DFT results

elemental silicon (Si), Si_i center, charge +1, spin 1/2, about C3v symmetry, nucleus: Si with 4 Si at 2.35 to 2.38 Å, 3.06 Å from the atom with the most spin, mean of 3 alike / DD-PBE0 on HSE06 geometries (remark: this charge is never the stable one) / spin density integrated over the atom's Voronoi cell: 0.021 electrons